First-principles data

We ran r²SCAN+D3(BJ) on ordered MoSe1.75Te0.25 (Cm, No. 8) ([001] axis strained uniaxially by +1%) and found that its computed band gap is 0.9 eV.